Calculated properties

[WC] Ba₂Mg₃Pt₂(110) surface (space group C2/m), 8.0 Å thick layer: density of states within about 0.2 eV of the Fermi level = 0.486 states/eV per atom
[r²SCAN] LaO₆OsRb₂(110) surface (space group Fm-3m), 12.1 Å thick layer: density of states within about 0.2 eV of the Fermi level = 0.526 states/eV per atom
[r²SCAN] Pd3AgZn (space group C2/m), (001) surface, 14.1 Å film: density of states within about 0.2 eV of the Fermi level = 0.367 states/eV per atom
[r²SCAN+SOC] Al₂Rh(10-10) surface (space group P-62m), 12.3 Å thick layer: density of states within about 0.2 eV of the Fermi level = 0.408 states/eV per atom